Calculated properties

[PET-OMAD-S (machine-learned potential)] CuHg₂GaSe₄ (I4̄, #82): formation energy = -0.33 eV/atom
[DFT (PBEsol)] K2NbSbO6 (Fm-3m) (remark: doubtful): hole mass (harmonic mean over directions) = 1.333 m_e
[r2SCAN meta-GGA] NbInSn (Cmcm, #63), lattice parameters set to ZrInSn values (remark: without LO-TO splitting): highest zone-center phonon = 177 cm-1
[HSE06 hybrid DFT] Ba₂TaO₄ (I4/mmm, #139), at p = 6 GPa: density of states within about 0.2 eV of the Fermi level = 0.235 states/eV per atom
[DFT-LDA] LuAlTa₂O₈ (P2/m, #10) (remark: doubtful: it includes the strain energy of another functional's geometry): formation energy = -3.34 eV/atom
[HSE06 hybrid DFT] LaAuSe₂ (C2/m, #12), (001) plane strained biaxially by -2%: computed band gap = 1.73 eV
[DFT (PBEsol)] Ca2EuZn2Ga (I4/mmm): magnetic moment = 1.16 μB/atom
[r2SCAN-L] Ti₆Al₃CN₂ (C2/m, #12) (remark: doubtful: it includes the strain energy of another functional's geometry): formation energy = -1.05 eV/atom
[r2SCAN+rVV10] ZrCo₂P₂ (P3̄m1, #164), at p = 4.5 GPa: volume = 13.5 Å³/atom
[r2SCAN meta-GGA] TaV₃N₄ (Cmm2, #35), lattice parameters set to TaNb₃N₄ values: mean distance to the nearest neighbour = 2.201 Å, mean distance from the V site to its 6 nearest neighbours = 2.229 Å
[DFT (PBEsol)] Al2O3 (C2/m): static dielectric constant = 25.7 [expt.: Al2O3 (α, R-3c): static permittivity 10 (ceramic)]
[rMGGAC] InGaBAlP₄ (Pm, #6): computed band gap = 1.12 eV
[MACE-MPA-0 (machine-learned potential)] ScAlN₂ (R3̄m, #166), (0001) plane strained biaxially by +1%: energy relative to the unstrained cell = 3.294 meV/atom, mean in-plane stress, positive in tension = 5.181 GPa
[mBJ] SrPbF₄ (R3̄m, #166): electron effective mass = 1.02 m_e
[DFT (PBEsol)] GaAlBN₃ (Imm2, #44): formation energy = -0.84 eV/atom
[r2SCAN meta-GGA] Cu2Ga3 (P-3m1): lattice constant a = 4.156 Å, lattice constant c = 4.993 Å, density = 7.474 g/cm³, mean distance to the nearest neighbour = 2.465 Å, shortest distance from Cu to its first shell of neighbours = 2.455 Å, longest distance from Cu to its first shell of neighbours = 2.805 Å
[r2SCAN+SOC] Hf₈Rh₂AgAu (I4/mmm, #139): density of states within about 0.4 eV of the Fermi level = 0.573 states/eV per atom
[DFT (PBEsol)] MgGaBi (F4̄3m, #216): bulk modulus = 41 GPa
[DFT (PBEsol)] Heusler MnCo₂Sn, ε_[110] = -1.5%, uniaxial: lowest optical phonon at the zone centre (negative if imaginary) = 204.8 cm⁻¹
[MS2] LaAu₅ (P4/mmm, #123): volume = 19.8 Å³/atom
[DFT (PBEsol)] Ga₂AlPSb₂ (Imm2, #44): longitudinal speed of sound in a polycrystal = 4.784 km/s, transverse speed of sound in a polycrystal = 2.734 km/s, elastic Debye temperature = 307.1 K
[DFT-LDA] Y₂S₂Se (Immm, #71): computed smallest direct gap = 2.000 eV
[HSE06 hybrid DFT] Cs₂MoOBr₅ (I4mm, #107), (001) plane strained biaxially by +1.5%: strain normal to the (001) plane = -1.487 %
[PET-OMat-S (machine-learned potential)] Pt₂Pd₂Zn (Immm, #71): formation energy = -0.25 eV/atom
[PBE0] Ag₂CaSnCl₆ (R3, #146): elastic constant C33 = 35.83 GPa, elastic constant C44 = 7.90 GPa, Poisson's ratio (Hill average) = 0.391, longitudinal speed of sound in a polycrystal = 3.301 km/s, transverse speed of sound in a polycrystal = 1.397 km/s, elastic Debye temperature = 156.4 K
[GAM] HfZrCSe (R3m, #160): computed band gap = 0.00 eV
[TM] Sr₂PbS₄ (P2₁/m, #11): formation energy = -1.30 eV/atom
[r2SCAN+D4] Be₂CdZn₂S₅ (R3m, #160), (112̄0) plane strained biaxially by +2%: computed band gap = 2.37 eV
[DFT (PBEsol)] K₂AcLaSe₄ (P2/m, #10), lattice parameters set to K₂AcLaS₄ values: lowest optical phonon at the zone centre (negative if imaginary) = 46.22 cm⁻¹, mean electronic relative permittivity = 5.640, long-wavelength refractive index (mean over directions) = 2.375
[HSE06 hybrid DFT] CaCdCu (P4/nmm, #129): density of states within about 0.2 eV of the Fermi level = 0.519 states/eV per atom
[DFT (PBEsol)] Ca₃SbBr₃ (Pm3̄m, #221): static dielectric constant = 12.3
[r2SCAN meta-GGA] TiZrBi (I4/mmm, #139) (remark: without LO-TO splitting): highest zone-center phonon = 242 cm-1